crystal; space group; case; functional; remark; result
non-crystalline Ga2O3; -; "O atom (bonded to 3 Ga; 3.25 Å from the defect) at an O vacancy (charge +2; the missing O was bonded to 3 Ga; nearest metals Ga at 2.4 Å, Ga at 2.4 Å, Ga at 3.0 Å, Ga at 3.2 Å and Ga at 3.5 Å)"; r²SCAN; "not checked against measurements; a learned potential made the glass; includes a lasting rearrangement of the glass; without the cell's charged background, about 0.2 eV higher per unit of positive charge; with the core hole its sign may differ"; "initial-state O 1s core-level binding energy shift relative to the O average in the defect-free film -0.13 eV; defect-induced initial-state shift in the O 1s binding energy of the same atom -0.15 eV"
a-MoO3 surface (4.1 OH nm⁻²) representing the native oxide of molybdenum; -; "reaction Ru(EtCp)2 → C14H17Ru* + H* (by C-H scission; Ru(EtCp)2 = bis(ethylcyclopentadienyl)ruthenium), 1.46 nm² of surface per supercell"; r2SCAN+rVV10; "not checked against measurements; one patch of a glass that a learned potential made"; ΔE_rxn (separated reactants → adsorbed products) -1.27 eV
CO on pristine cubic (bixbyite) Y2O3(111); -; molecularly adsorbed at 0.52 per nm²; rev-vdW-DF2//r2SCAN+rVV10; -; energy of adsorption, negative when adsorption is favorable -0.45 eV
zinc-blende InAs; F-43m; Rh on In's site, with the pure elements as reservoirs; rev-vdW-DF2 with HSE06 band edges; "a lower state may be missing; not checked against measurements"; "formation energy with the Fermi level at midgap 1.23 eV; energetically most favorable charge state, Fermi level halfway between VBM and CBM 1 e"
monoclinic IGZO (InGaZnO4); P2/m, #10; Os dopant on a Ga site (Os_Ga), cation-ordered cell, M = 1 μB at charge +2, M = 0 μB at charge +1; r²SCAN; "the spin is unsure; this method missed its lab check"; "(2+/+) defect level above the top of the valence band 1.25 eV; (2+/+) defect level below the bottom of the conduction band 0.54 eV"
bare Ru(0001); -; inhibitor layer of (dimethylamino)trimethylsilane (bound by SiMe3(NMe2) → SiC5H14N* + ½ H2), 1.57 nm² cell, 0.6 molecules per nm²; r2SCAN+rVV10; -; "fractional coverage based on van der Waals radii 0.27; diameter of the largest opening between the molecules 7.8 Å; mean molecular height above the surface, measured to the topmost atom 5.4 Å"
bare Cu(111); -; "surface Cu atom (bonded to 9 Cu, and to I and Hf of the adsorbate; 0.1 Å above the adsorbate-free surface's top heavy atom; one of 3 alike) beside intact adsorbed HfI4, coverage 1.14 per nm²"; r2SCAN+rVV10; -; "shortest Cu–Cu bond length 2.51 Å; longest Cu-Cu bond distance 2.61 Å; length of the Cu-I bond to the adsorbed species 2.76 Å; length of the Cu-Hf bond to the adsorbed species 3.24 Å"
C; Fd-3m; In on C's site, charge -1, no free-carrier scattering, 1e20 defects/cm³; PBEsol (partly with r2SCAN force constants) + T-matrix and Boltzmann transport; "the same calculation in r2SCAN missed its lab check on dopants that give free carriers; from a small supercell, whose images affect the defect strongly"; "LTC at 300 K with a 20 nm boundary MFP 63.2 W m-1 K-1; LTC at 300 K with a 100 nm boundary MFP 167 W m-1 K-1; LTC at 300 K with a 1000 nm boundary MFP 298 W m-1 K-1"
the gas-phase abstraction Ni(dmap)2 + H → Ni(CH3N(CH3)CHCH(CH3)O)(dmap) + H2; -; dmap: 1-dimethylamino-2-propoxide; transition-state theory with Eckart tunneling on ωB97M-V//ωB97X-D3(BJ); "not checked against measurements; spin-contaminated"; "log₁₀ of the second-order rate constant (cm³ molecule⁻¹ s⁻¹) in the infinite-pressure limit at 100 °C -14.5; log₁₀ of the second-order rate constant (cm³ molecule⁻¹ s⁻¹) in the infinite-pressure limit at 200 °C -13.6; log₁₀ of the second-order rate constant (cm³ molecule⁻¹ s⁻¹) in the infinite-pressure limit at 300 °C -13.1; log₁₀ of the second-order rate constant (cm³ molecule⁻¹ s⁻¹) in the infinite-pressure limit at 400 °C -12.6"
the gas-phase dissociation Mo(O2CH)3 → Mo(O2CH)2 + O2CH; -; -; PBE0-D3(BJ)//ωB97X-D3(BJ); not checked against measurements; energy required to break the bond at T = 0 K 3.95 eV
cubic iridium (Ir); Fm-3m, #225; relaxed (111)[11-2] shear, constant hydrostatic P = 4 GPa, stress and strain measured from the pressurized state; r²SCAN; past the first instability in r2SCAN; "strain enthalpy at 12.2% shear strain 124.8 meV atom⁻¹; strain enthalpy at 14% shear strain 156.2 meV atom⁻¹; strain enthalpy at 15.1% shear strain 176.9 meV atom⁻¹; strain enthalpy at 17.5% shear strain 219.3 meV atom⁻¹"
gas-phase dissociation Ru(allyl)I(CO)3 → Ru(allyl)I(CO)2 + CO; -; -; r2SCAN-D4//ωB97X-D3(BJ); not checked against measurements; energy required to break the bond at T = 0 K 1.50 eV
amorphous SiO2 bearing 4.1 OH per nm², with adsorbed SiH2; -; molecularly adsorbed at 0.69 per nm²; r2SCAN+rVV10; "this method missed its lab check; one small patch, and a learned potential made the glass; the surface is metastable, as it has a lower form; at best metastable, as a reacted form is lower in r2SCAN+rVV10"; energy of adsorption, negative when adsorption is favorable -1.31 eV
TiN(111) surface with a full O monolayer at bulk-continuation N sites, one in three O present as O-H; -; reaction O-H* + CoCp2 → O-Co(C5H5)* + CpH (CoCp2 = bis(cyclopentadienyl)cobalt), 0.93 nm² periodic slab, gas held at 10 Pa; transition-state theory on rev-vdW-DF2//r2SCAN+rVV10; "this method missed its lab check on sticking probabilities; from a constrained structure, not a true saddle; with estimated vibrations"; "log10 of the site-normalized net reaction rate in s⁻¹ at 150 °C, with competing channels neglected -4.7; log10 of the site-normalized net reaction rate in s⁻¹ at 250 °C, with competing channels neglected -3.9; log10 of the site-normalized net reaction rate in s⁻¹ at 350 °C, with competing channels neglected -3.3; log10 of the site-normalized net reaction rate in s⁻¹ at 450 °C, with competing channels neglected -2.8"
gaseous AlF3(SMe2); -; name: (dimethyl sulfide)trifluoroaluminium; ωB97M-V//ωB97X-D3(BJ); "not checked against measurements; spin-contaminated"; VDE (anion optimizes to a loose complex of fragments) 4.63 eV
gas-phase reaction e + SO2Br → SOBr + O⁺ + 2e; -; -; r2SCAN-D4//ωB97X-D3(BJ); not checked against measurements; thermochemical threshold at 0 K 17.61 eV
the gas-phase dissociative electron attachment e⁻ + GeOBr → GeO + Br⁻; -; -; PBE0-D3(BJ)//ωB97X-D3(BJ); not checked against measurements; thermochemical threshold at 0 K -2.14 eV
Al_6 cluster on the clean W-terminated WC(0001) surface; -; most stable configuration found, no reaction with the surface; GGA-PBEsol; "the same calculation in r2SCAN+rVV10 missed its lab check; a much lower form may have been missed; a larger cell may hold a lower, longer shape"; "average adatom–adatom binding energy per atom of the cluster, isolated-adatom reference (positive = attractive) 1.10 eV; binding energy of one atom to the rest of the adsorbed cluster, relative to an isolated adatom (positive if bound) 1.66 eV; excess energy per atom relative to the bulk metal -0.73 eV; average energy per atom needed to remove all atoms of the cluster from the surface to vacuum as free atoms 4.54 eV; energy required to break up into separate 4- and 2-atom clusters on the surface 2.06 eV; energy required to break up into separate 3- and 3-atom clusters on the surface 1.39 eV"
polar orthorhombic (Pca21) ZrO2 with Y on 6.25% of the cation sites and compensating vacancies on 1.56% of the O sites; -; (001) film at -1% biaxial strain, one quasi-random Zr30Y2O63 cell, uniform polarization reversal through the tetragonal structure; r²SCAN; "the same calculation in r2SCAN+rVV10 missed its lab check; real films switch at far lower fields"; "intrinsic coercive field from the maximum slope of the switching path, forward 7.5 MV/cm; backward intrinsic coercive field (maximum-slope estimate from the switching path) 5.3 MV/cm"
the reaction SiCl2I2* → SiClI2* + Cl* on Si-terminated Mo3Si(110); -; -; RPBE//rev-vdW-DF2; the barrier may be too low, as DFT didn't follow the whole path; "activation energy from the adsorbed reactant 0.42 eV; transition-state level on the energy profile, with the gas-phase reactant as zero -0.18 eV"
elementary step CH3CHCH2* → CH3CHCH* + H* on the Ni-terminated (100) surface of δ-Ni2Si (axes b < a < c); -; -; harmonic transition-state theory on RPBE//rev-vdW-DF2; -; "log10(kf/s⁻¹) at 200 °C 2.9; log10(kf/s⁻¹) at 300 °C 4.6; log10(kf/s⁻¹) at 400 °C 5.9; 300 °C reverse rate constant per site at unit coverages, log10(k/s⁻¹) 8.3; log10 of the reactive sticking coefficient at 300 °C -7.4"
gas-phase reaction PtCl2(CO)2 + HI → PtClI(CO)2 + HCl; -; -; ωB97X-D3(BJ); -; "entropy change of the reaction at 298 K and 1 bar 2.8 J/(mol K); zero-point vibrational energy contribution to the heat of reaction 1.5 kJ mol⁻¹"
interstitial O at the coincidence interface of B20 CoSi(001) with Ta-terminated WC-type TaN(0001); -; minimum-energy site, areal solute density 1/1.54 nm⁻², commensurate 8:21 surface cells, θ = 0°, ε(TaN) = -0.5%, -1.5%; r²SCAN; "an idealized interface, with no sites tried inside the TaN; may not be fully relaxed; the host has moments that may be an artifact; the interface was relaxed in a higher electronic state"; "nearest Si neighbour distance from the O solute 1.78 Å; nearest Ta neighbour distance from the O solute 2.05 Å; nearest Co neighbour distance from the O solute 2.21 Å; QTAIM charge of the O solute -1.49 e; Voronoi polyhedral volume of the O solute atom 9.9 Å3"
cubic In3AlAs4; P-43m, #215; Si dopant on an Al site (Si_Al), alloy with an ordered atomic arrangement; r2SCAN+rVV10; -; Bader charge on Si for defect charge state q = +1 1.16 e